Calculated properties

Q: What does r²SCAN give for Rh (fcc) sigma-7 (321)[-111] symmetric tilt grain boundary with Si solute (most stable site, one solute atom per 0.81 nm²)?
A: The shortest Si-Rh distance from the solute is 2.36 Å, the Bader charge of the Si solute is 0.92 e and the Voronoi volume of the Si solute is 12.8 Å³.